Simulation summary

When rhombohedral LaPdCuGa (R3m, rhombohedral) is calculated with WC (remark: doubtful: it includes the strain energy of another functional's geometry), the formation energy per atom is -0.52 eV/atom.
When TiGaH6 (R-3m) is calculated with DFT (LDA), the Debye characteristic temperature from elastic data is 722.9 K.
When hexagonal Sc$_4$SnC$_2$Se (P-6m2, hexagonal) is calculated with rSCAN, the average DOS within approximately ±0.2 eV of the Fermi level is 0.203 states/eV per atom.
When orthorhombic Mn$_2$SnPb$_3$ (Fmm2, orthorhombic) ((001) plane strained biaxially by +1.2%) is calculated with rev-vdW-DF2, the average DOS within approximately ±0.2 eV of the Fermi level is 0.779 states/eV per atom, the spin polarization near the Fermi level is -18.03 % and the largest single-site spin moment (m$_{max}$) is 2.947 μB.
When triclinic Os$_2$Sb$_2$TeS (P-1, triclinic) (uniaxial strain ε = -2.4% along [010]) is calculated with DFT-PBEsol, the computed band gap E$_g$ is 0.62 eV.
When monoclinic CuAgSbO$_3$ (Pc, monoclinic) (lattice parameters set to CuAgBiO$_3$ values) is calculated with DFT (r2SCAN), the reciprocal of the direction-averaged inverse hole effective mass is 2.044 m0, the isotropic shear modulus μ (Hill approximation) is 18.24 GPa, the Young's modulus (Voigt–Reuss–Hill average) is 47.85 GPa, the ν (Hill average) is 0.312 and the polycrystalline longitudinal elastic wave velocity v$_l$ is 3.157 km s⁻¹.
When tetragonal Be$_2$Cd$_3$SSe$_4$ (I-4m2, tetragonal) is calculated with hybrid DFT (HSE06), the a-axis length is 3.938 Å, the lattice parameter c is 29.64 Å, the crystal density is 5.081 g/cm3, the mean nearest-neighbour distance is 2.437 Å, the minimum first-shell distance around Se is 2.288 Å and the first-shell Se bond distance (max.) is 2.616 Å.
We ran HSE06+D3(BJ) on monoclinic C$_{10}$H$_{12}$N$_2$ (P2$_1$/c, monoclinic) (at 1 gigapascals) and found that its computed band gap E$_g$ is 4.93 eV.
When orthorhombic Ni$_4$V$_2$Ge$_5$ (Ibam, orthorhombic) (uniaxial strain ε = +1% along [100]) is calculated with DFT-PBEsol, the volume per atom is 13.5 Å³ per atom.
We ran SCAN on trigonal YAl$_3$B$_2$N$_6$ (P3m1, trigonal) (at 10 gigapascals) and found that its volume per atom is 9.5 Å³ per atom.
We ran hybrid DFT (HSE06) on rhombohedral Ga$_4$Al$_3$SbAs$_6$ (R3m, rhombohedral) (applied [11-20]–[0001] shear of +0.75%) and found that its computed lowest direct band-gap energy E$_{dir}$ is 0.754 eV, its E$_{strain}$ is 0.161 meV atom⁻¹ and its shear stress is 0.290 GPa.
We ran DFT-PBEsol on hexagonal HfPtGe (P-62m, hexagonal) and found that its lowest zone-center optical phonon frequency (negative if imaginary) is 18.09 1/cm.